Calculated properties

With HSE06, we obtain for GaHPRb in P3m1, #156 a lattice parameter a of 3.963 Å, a c-axis length of 6.341 Å, a D_calc of 3.603 g/cm3, an average nearest-neighbor distance of 2.094 Å and a closest atom–atom distance of 1.640 Å.
With r²SCAN, we obtain for the zirconium titanium niobium nitride Zr2Ti3NbN6 in Pmm2, #25 a lattice parameter a of 3.105 Å, a b lattice parameter of 4.397 Å and a c-axis length of 9.326 Å.
Calculations on substitutional tin on the gallium site in NaCl-type gallium telluride (1 in 27) with r²SCAN yield a lattice parameter a of 5.887 Å, an average bond length at the dopant site (6 nearest neighbors) of 3.039 Å and a change in cell volume per atom of 1.000 %.
Calculations on In substituting for Zn in BaMgZn2Al2 in P-3m1 (1 in 8) with r²SCAN yield a lattice parameter a of 4.502 Å, a c-axis length of 7.962 Å, an average bond length at the dopant site (3 nearest neighbors) of 2.725 Å and a change in cell volume per atom of 1.969 %.
Calculations on an ultrathin sheet of Al2Mg2S2Se3 with r²SCAN yield a lattice parameter a of 3.826 Å and an out-of-plane distance between the outermost atoms of 12.33 Å.
Calculations on Ga substituting for Al (next to 2 P and 2 Sb) in In2AlPSb2 in Cm (1 in 6) with r²SCAN yield a lattice parameter a of 14.46 Å, a b lattice parameter of 4.362 Å, a c-axis length of 12.38 Å, an average bond length at the dopant site (4 nearest neighbors) of 2.587 Å and a change in cell volume per atom of 0.021 %.
With r²SCAN+D3(BJ), we obtain for substitutional phosphorus on the tellurium site (site 4 of 4) in GeTe4Ti in Cmc21, #36 (1 in 24) a lattice parameter a of 3.851 Å, a b lattice parameter of 16.01 Å, a c-axis length of 10.84 Å, an average bond length at the dopant site (3 nearest neighbors) of 2.485 Å and a change in cell volume per atom of -1.303 %.
Calculations on substitutional selenium on the sulfur site in palladium sulfide in P42/mmc, #131 (12.5% Se) with r²SCAN yield a lattice parameter a of 3.521 Å, a c-axis length of 6.207 Å, an average bond length at the dopant site (4 nearest neighbors) of 2.397 Å and a change in cell volume per atom of 2.027 %.